DFT results

Compound, Symmetry, System, Theory, Remark, Result
elemental tantalum, "Im-3m, no. 229", substitutional Cl (Cl_Ta) in the off-centre configuration, RPBE + defect scattering theory, -, residual resistivity per atomic percent in the dilute limit 7.21 μΩ cm per at.%
gallium monophosphide, "F-43m, no. 216", "tensile loading in the [110] direction, uniaxial stress state", r2SCAN, not checked against measurements, engineering tensile strain at peak stress 25 %
bare Ru(0001), -, "bis(cyclopentadienyl)ruthenium adsorbed on a full inhibitor layer of bis(dimethylamino)dimethylsilane (bound by SiMe2(NMe2)2 → SiC6H17N2* + ½ H2; 1.9 per nm²), less one molecule per cell,, 1.57 nm² cell", transition-state theory on r²SCAN+rVV10, not checked against measurements; it binds more strongly between the inhibitors; rates may be too high at low temperature; with estimated vibrations, Arrhenius desorption activation energy of the intact molecule at 250 °C 0.93 eV; log10 of the desorption prefactor of the molecularly adsorbed species in s⁻¹ at 250 °C 16.3; log10 of the rate constant for non-dissociative desorption in s⁻¹ at 150 °C 5.2; log10 of the rate constant for non-dissociative desorption in s⁻¹ at 250 °C 7.3; log10 of the rate constant for non-dissociative desorption in s⁻¹ at 350 °C 8.7
AlN, P63mc, "ordered alloy with C on 1 of 8 N sites, wurtzite structure, neutral Al8N7C cell of symmetry Cm, in tension along [0001], other stresses relaxed", HSE06 on r²SCAN geometries, "the cell distorts with no load, and only one orientation of that was followed; on a coarse k-mesh that may miss the band edges", "energy gap Eg at the strain where the r2SCAN stress is largest (top of the filled states to bottom of the empty states, vanishing if the solute adds free electrons or holes) 0.54 eV"
amorphous oxide with a metal composition of In:Ga:Zn = 10:1:1, -, "O atom (bonded to 2 In and 1 Zn; 2.99 Å from the defect) at interstitial H (charge -1; as H on metal; nearest metals In at 1.8 Å, In at 1.9 Å, Ga at 3.1 Å, Ga at 3.3 Å and In at 3.3 Å)", r2SCAN, "not checked against measurements; a learned potential made the glass; usually not the lowest form at this charge; includes a lasting rearrangement of the glass; without the cell's charged background, about 0.2 eV higher per unit of positive charge; with the core hole its sign may differ", "initial-state O 1s core-level binding energy shift relative to the O average in the defect-free film -0.58 eV; ΔEB(O 1s, initial state) with respect to the same site in the defect-free cell 0.01 eV"
amorphous In2O3, -, "O atom (bonded to 4 In; 2.95 Å from the defect) at an O vacancy (charge +2; the missing O was bonded to 4 In; nearest metals In at 2.0 Å, In at 2.4 Å, In at 2.5 Å, In at 2.7 Å and In at 3.2 Å)", LAK on r²SCAN geometries, such values missed their lab check; a learned potential made the glass; includes a lasting rearrangement of the glass, NQCC C_Q for ¹⁷O -1.79 MHz
Cu_i in amorphous La2Si2O7, -, "defect charge -1, EF at mid-gap, mean over cells (lowest-energy site in each)", r²SCAN+rVV10 on r²SCAN geometries, not checked against measurements; a learned potential made the glass, E_sol vs. bulk Cu 3.09 eV; solution energy with a gas-phase Cu atom as reference -1.04 eV
titanium(III) nitride, "Fm-3m, no. 225", "Cl interstitial, Cl on the N site with the host atom pushed off it, p(HCl) = p(H2) = 1 bar, assuming no compound formation", r2SCAN, "not checked against measurements; the small cell strains the interstitial, raising its energy", log10 of the chlorine solubility (atoms per host atom) at 100 °C -132.0; log10 of the chlorine solubility (atoms per host atom) at 400 °C -75.2; log10 of the chlorine solubility (atoms per host atom) at 800 °C -48.7
(-111) facet of monoclinic HfO2 hydroxylated to 2.3 terminal and 2.3 bridging OH sites per nm², -, "band of the twist of CH2 bonded to C and S (mixed with the rock of CH3 bonded to C; wag of CH2 bonded to C and S; one mode per cell) at the reacting site after the step OH* + EtSH → SEt* + H2O, in-plane cell area of 1.3 nm²", r²SCAN+rVV10, the product may have lower forms, proportion of the band due to the named motion 34 %
a-Si3N4 with 4.3 NH2/nm² and 4.3 NH/nm², -, "(2,4-dimethylpentadienyl)(ethylcyclopentadienyl)ruthenium adsorbed on a full inhibitor layer of acetic acid (bound by AcOH + NH2* → C2H3O2* + NH3; 4.3 per nm²), at a gas pressure of 10 Pa, in a 1.16 nm² simulation cell", transition-state theory on HSE06-D3(BJ)//r²SCAN+rVV10, not checked against measurements; one patch of a glass that a learned potential made; the slab has a lower form; with estimated vibrations, "log10 of the equilibrium fractional coverage of the molecular (non-dissociated) precursor state at 250 °C, ignoring its reactions -6.2"
the gas-phase dissociation OsOF2 → OsOF + F, -, -, B2GP-PLYP-D3(BJ)//ωB97X-D3(BJ), not checked against measurements, bond dissociation energy D_0 4.77 eV
(0001) facet of hexagonal wurtzite ZnO hydroxylated to 5.6 bridging OH sites per nm², -, "band of the bend of OH bonded to three Zn (the higher in wavenumber of 2 such; one mode per cell) at the reacting site after the step O-H* + SiMe3(NMe2) → O-SiMe3* + HNMe2, in-plane cell area of 1.1 nm²", PBEsol, such values missed their lab check in r2SCAN+rVV10; the slab has an unscreened polarization field; the product may have lower forms, ω_harm 615 cm⁻¹